First-principles data

Q: What does HSE06-D3(BJ)//r2SCAN+rVV10 give for the reaction Cl* + H* → HCl(g) (recombinative desorption) at neighbouring atoms of two dimers in one row (Si-Cl and Si-H) on otherwise clean Si0.25Ge0.75(001)-2×1 (2.51 nm² cell) (remark: not checked against measurements; one random arrangement of the alloy)?
A: The reaction energy to the separated products is 2.59 eV, the energy of reaction to the adsorbed products (desorption not included) is 2.23 eV and the desorption energy of the gaseous product is 0.36 eV.

Q: What does binary-encounter-Bethe (BEB) theory on Hartree-Fock orbitals with an ωB97M-V threshold give for gaseous CBrI3 (name: bromotriiodomethane) (remark: not checked against measurements)?
A: The Maxwellian electron-impact ionization rate coefficient at T_e = 2 eV is 9.9e-16 m³/s, the Maxwellian electron-impact ionization rate coefficient at T_e = 3 eV is 7.2e-15 m³/s, the Maxwellian electron-impact ionization rate coefficient at T_e = 5 eV is 4.1e-14 m³/s and the Maxwellian electron-impact ionization rate coefficient at T_e = 10 eV is 1.8e-13 m³/s.

Q: What does TASK give for VRh3 (#221) (remark: not checked against measurements)?
A: The ρ₀λ product (constant mean free path approximation) is 8.84 ×10⁻¹⁶ Ω m².

Task: estimate the transition-state theory on ωB97M-V//PBE0-D3(BJ) result for the gas-phase reaction Si(nPr)(OMe)3 + NH3 → Si(NH2)(OMe)3 + C3H8 (remark: not checked against measurements; the barrier from the reactants' complex may be much higher).
Answer: log10(k_obs/s⁻¹) under pseudo-first-order conditions, 100 Pa co-reactant, 200 °C -22.4, log10(k_obs/s⁻¹) under pseudo-first-order conditions, 100 Pa co-reactant, 300 °C -18.2 and log10(k_obs/s⁻¹) under pseudo-first-order conditions, 100 Pa co-reactant, 400 °C -15.2

Task: estimate the ωB97M-V/SMD//B3LYP-D4 result for the reaction of Si(NHSiH3)2F-NHSiH3 (Si3N4 cluster model) with two HF in water to break the Si–N bond (3 further explicit waters, etchant at 1 mol/L, its parts already together, associative path) (remark: this method missed its lab check; ωB97M-V's Si-N barriers are far below those from measured etch rates).
Answer: effective activation Gibbs energy at 25 °C (maximum rise above the lowest preceding minimum, reactants included) 44.9 kJ/mol and log₁₀(k_TST/s⁻¹) per bond (25 °C, [preassociated etchant] = 1 M) 4.9

Q: What does ωB97M-V/SMD//B3LYP-D4 give for the third TS in the Si-O bond-breaking reaction between OH⁻(aq) and the SiO2 model cluster SiF3-OSi(OH)2F (3 further explicit waters, etchant at 1 mol/L, associative path; at this point: Si-O forms)?
A: The Wiberg bond order between the central Si and the leaving O is 0.59, the intrinsic atomic orbital partial charge on the central silicon atom is 1.98 e, the IAO atomic charge on the departing O atom is -1.04 e and the Si-O WBO (bond being formed) is 0.13.

Q: What does DLPNO-CCSD(T)/CBS//B3LYP-D4 plus ωB97M-V/SMD solvation give for the aqueous cleavage of the Si-F bond of SiF3-F by HO2⁻ (keeping its O-O bond) (3 further explicit waters, etchant at 1 mol/L, associative path) (remark: this method missed its lab check; no saddle was found, so a constrained structure stands in for it)?
A: The Gibbs free energy of the first transition state (Si-O bond formation) relative to the separated reactants at 25 °C is 19.9 kJ/mol.

Task: estimate the ωB97M-V//r2SCAN+rVV10 result for benzotriazole adsorbed on fluorinated α-Al2O3(0001), with 15.3 bridging F per nm² (coverage 0.73 per nm², intact) (remark: not checked against measurements).
Answer: adsorbate binding energy E_b (more negative = stronger binding) -0.59 eV

Q: What does LAK on r2SCAN geometries give for an O atom (bonded to 3 In and 1 Ga at 1.94 to 2.34 Å) in amorphous phase of InGaZnO4 (3 K/ps quench) (defect-free, quenched sample 4) (remark: such values missed their lab check; a learned potential made the glass)?
A: The ¹⁷O quadrupole coupling C_Q (eQV_zz/h) is 2.29 MHz.

Q: What does r2SCAN+rVV10//rev-vdW-DF2 give for HF adsorbed on Rh(111) precovered with 6.0 N per nm² (1.01 nm² cell) (remark: the same calculation in rev-vdW-DF2 missed its lab check on clean surfaces; the layer rearranges into a lower form than its reference; the slab's lower magnetic state isn't used)?
A: The adsorption energy ΔE_ads (exothermic negative) is -0.33 eV and the ΔΔE_ads vs. clean surface (positive = weaker binding) is -0.08 eV.

Task: estimate the r2SCAN result for a Ga atom (bonded to 4 O; 3.56 Å from the defect) at an O vacancy (charge +2; the missing O was bonded to 1 In, 1 Ga and 1 Zn; nearest metals Ga at 1.9 Å, In at 2.1 Å, Zn at 2.3 Å, Zn at 3.2 Å and Zn at 3.3 Å) in In-Ga-Zn oxide (amorphous, 1:1:4 metal atomic ratio) (remark: not checked against measurements; a learned potential made the glass; includes a lasting rearrangement of the glass; without the cell's charged background, about 0.2 eV higher per unit of positive charge; with the core hole its sign may differ).
Answer: initial-state ΔBE(Ga 1s) vs. the Ga mean in the defect-free film 0.30 eV and initial-state ΔBE(Ga 1s) vs. the same atom without the defect 0.24 eV

Q: What does r2SCAN give for C on the Li site in LiNbO3-type LiTaO3?
A: The shortest C–O bond length, q = +3 is 1.30 Å, the C dopant offset from the lattice site at q = +3 is 0.63 Å, the shortest C–O bond length, q = +1 is 1.19 Å and the C dopant offset from the lattice site at q = +1 is 0.54 Å.

Q: What does r2SCAN on HSE06 geometries give for Al on Ga's site next to interstitial O in β-Ga2O3 (C2/m) (charge +1, spin 1/2, on the Ga site with 6 O at a mean 2.00 Å, about C1 symmetry, nucleus: O with 1 O at 1.31 Å and 1 Al at 1.91 Å, part of the defect and with the most spin) (remark: in a test radical the isotropic part was over 25% off the all-electron value)?
A: The ¹⁷O Fermi contact term is -70.7 MHz and the uniaxial hyperfine constant b of the oxygen-17 nucleus (A∥ = a + 2b) is -88.0 MHz.

Task: estimate the PBE0-D3(BJ)//ωB97X-D3(BJ) result for the product complex of the gas-phase silylation Ni(CH2CHCH2)Cp + SiH4 → Ni(SiH3)Cp + CH3CHCH2 (singlet) (remark: not checked against measurements).
Answer: relative enthalpy at 298 K (vs. separated reactants) -70.5 kJ/mol

Task: estimate the RPBE result for Ta solute at the Σ3 (112)[1-10] STGB in fcc Cu (one solute atom per 0.63 nm²) (remark: the same calculation in r2SCAN missed its lab check).
Answer: ΔE_seg for the most stable segregation site, bulk Cu substitutional reference (negative = attractive) -0.23 eV

Q: What does r2SCAN+rVV10 give for a surface C atom (bonded to 3 H and Si; 0.3 Å below the surface's top heavy atom; one of 9 alike) of amorphous SiO2 with 2.1 OSiMe3 and 2.1 OH per nm² (remark: one small patch, and a learned potential made the glass; the surface is metastable, as it has a lower form)?
A: The r(C-H) is 1.09 Å and the r(C-Si) is 1.86 Å.

Task: estimate the harmonic transition-state theory on RPBE//rev-vdW-DF2 result for SiBrI2(ads) → SiI2(ads) + Br(ads) on TiSi(210) (Si termination, b < c < a setting) (remark: a bond is so stretched that an adsorbate may be little more than its pieces; no saddle was found on the path).
Answer: lg(k_rev/s⁻¹) at 300 °C, site-normalised, unit coverages 11.5

Q: What does HSE06 give for a regular O atom near the interface of amorphous Al2O3 on β-Ga2O3(-201) (5.4 Å into the amorphous Al2O3 from interface 2, total charge +1, reaction: O-H → H on another O, sought towards the channel's middle) (remark: one path at one site in one model; the reactants have a lower arrangement; not checked against measurements)?
A: The forward reaction barrier is 0.56 eV.

Task: estimate the r2SCAN result for substitutional S solute on the Nb site at a coherent (112) twin boundary in Nb (#229) (after sliding sideways from the ideal structure) (remark: not checked against measurements; a lower structure may be missing).
Answer: segregation energy at the site closest to the fault plane (negative = bound) -0.216 eV and ΔE_seg (most favorable site near the fault, negative = segregation favored) -0.349 eV

Task: estimate the one-shot HSE06 on r2SCAN+rVV10 orbitals and geometries result for an unsupported (101) thin film of I41/amd anatase TiO2 with a thickness of 2 metal-atom layers (bare) (remark: not checked against measurements; these methods wrongly put other TiO2 phases below rutile).
Answer: energy relative to bulk rutile (P42/mnm) 213.6 meV per cation and energy of the parent bulk crystal relative to bulk rutile (P42/mnm) -90.5 meV per cation

Q: What does r2SCAN on HSE06 geometries give for a complex of an O vacancy and N on the O site in rutile SnO2 (#136) (charge +2, spin 1/2, about C2v symmetry, nucleus: Sn with 4 O at 1.96 to 2.04 Å and 1 N at 2.07 Å, 2.07 Å from the atom with the most spin, mean of 2 alike)?
A: The N↑ − N↓ in the atom's Voronoi cell is -0.012 electrons.

Q: What does PBE0-D3(BJ) on r2SCAN+rVV10 geometries give for one Ar atom in amorphous phase of GeS2 (at one cell's bottleneck, centred 2.34 Å from the nearest atom of the undisturbed glass, closest contact Ar to S 3.11 Å) (remark: not checked against measurements; a learned potential made the glass; what the saddle joins is unconfirmed; the barrier is only a lower bound for its path)?
A: The permeation energy barrier ΔE_perm (top of the easiest pathway through the glass, with the free gas as zero) is 0.66 eV and the diffusion activation energy E_D (maximum along the most favourable pathway through the glass, measured from the most stable site) is 0.84 eV.

Q: What does a mean-field microkinetic model on optB88-vdW//rev-vdW-DF2 (worse than guessing on published processes) give for thermal ALD of RuSi on Ru/Si-terminated CsCl-type RuSi(110) from Ru(acac)2(CO)2, then Si2H6 (doses: 10 Pa for 2 s then 100 Pa for 10 s, with 5 s purges, acac: acetylacetonate) (remark: this model missed its lab check; the model has no sink for the precursor's carbon, so any that stays limits growth; saturation is unsure, as dense layers rebuild the surface; no growth of RuSi, with solid SiO2 favoured; that may be false, as this functional puts deposition too far uphill)?
A: The net growth per cycle (GPC) of Ru at 400 °C is 0.00 atoms/nm² and the net growth per cycle (GPC) of Si at 400 °C is 0.00 atoms/nm².

Q: What does r2SCAN+rVV10 give for a short-circuited WSi2(110)/wurtzite AlN(0001)/WSi2(110) capacitor (8 cation planes thick, tetragonal WSi2 strained to fit the film, abrupt single-domain model) (remark: not checked against measurements)?
A: The minimum principal strain of the electrode matched to the film (tensile positive) is 2.6 % and the major principal strain imposed on the electrode to fit the film (positive in tension) is 3.4 %.